Computed values

crystal & symmetry & system & functional & remark & result \\
\hline
ordered In₀.₈Ga₀.₂Te & Immm & - & PBEsol & - & volume per atom 28 Å3/atom \\
BaMg₂Bi₂ & I4/mmm & (101) slab, 8.8-Å-thick slab & mBEEF & - & calculated minimum vertical band gap 0.968 eV \\
rutile-type iridium oxide & - & (100) slab, 4.5-Å-thick slab & LDA & doubtful: it includes the strain energy of another functional's geometry & surface energy 2.4 J m-2 \\
Zr₂Pt₂GaBi & I4̄2d & (110) slab, 6.7-Å-thick slab & r²SCAN+rVV10 & - & surface energy 1.9 J m-2 \\
Ru₂Al₃ & I4/mmm & (101) slab, 6.0-Å-thick slab & PBEsol & - & calculated bandgap energy 0.0 eV \\
Cr₃MnO₈ & Cm & - & r2SCAN & - & GH 74.20 GPa; Hill-averaged Young's modulus 196.4 GPa; maximum atom-resolved spin moment 2.703 μB; Hill-averaged Poisson ratio 0.324; longitudinal wave velocity of the polycrystalline aggregate 8.109 km/s; transverse acoustic velocity vT in polycrystalline form 4.141 km/s \\
Co₂Al₅ & P6₃/mmc & Ag replacing Co (12-fold site), 1 out of 8 & r2SCAN & - & density of states N(E) averaged over approximately EF ± 0.4 eV 0.279 states/eV per atom \\
americium(III) chloride (AmCl₃) & P6₃/m & neutral vacancy on the Am sublattice, calculated in a cell of 24 atoms & PBEsol+U & doubtful & density of states N(E) averaged over approximately EF ± 0.4 eV 0.852 states/eV per atom; spin polarization around the Fermi energy 43.69 % \\